Ba2S3 (C2/c) by DD-RSH-CAM with spin-orbit coupling => computed DD-RSH-CAM minimum direct gap minus fundamental gap 0.21 eV